Simulation summary

the study of doping limits (r2SCAN+rVV10, against HSE06's band edges) run on arsenopyrite-type RuSbTe (P21/c) finished: depth of the n-type pinning level below the bottom of the conduction band = 0.29 eV, p-type Fermi-level pinning energy above the valence-band maximum = 0.28 eV
DFT (r2SCAN) run on Tb3Si2S8I (C2/c) (remark: 4f moments left out) finished: magnetic moment = 0.00 Bohr magnetons per atom
r2SCAN+U run on UO3 (uranic oxide) (Pm-3m) finished: formation energy = -3.13 eV/atom; vs measured: formation enthalpy -1214.2 kJ/mol (δ, 298 K)
r2SCAN+rVV10 run on cubic perovskite SrNbO3 (Pm-3m), (100) face finished: surface energy γ = 1.65 J/m2
hybrid DFT (HSE06) run on fluorite-type radium difluoride finished: computed Eg = 7.90 eV
r2SCAN+rVV10 run on Nd2CuTe4 (P21) finished: G = 30 GPa, Young's modulus of elasticity = 77 GPa
DFT (r2SCAN) run on ZrMoO4 (P2/c) finished: formation energy = -2.78 eV/atom
G0W0 from r2SCAN run on CsTlO2 (R-3m), against: GaAs finished: bandgap calculated with G0W0 = 2.18 eV